DFT results

TaInF3 (space group Pm-3m); r2SCAN (remark: doubtful: a missing or small moment may come from starting with too little spin, or none); spectral reflectance at 589 nm: 67.52 %; refractive index n (λ = 589 nm): 0.479; absorption index k at 589 nm: 1.926; refractive index n (λ = 193 nm): 1.139; absorption index k at 193 nm: 0.581